First-principles data

DFT-r2SCAN run on Ga₃AlP₂As₂ in #156 finished: static dielectric constant = 11.5
DFT-PBEsol run on BaBi2O4 in C2/m finished: static dielectric constant = 30.5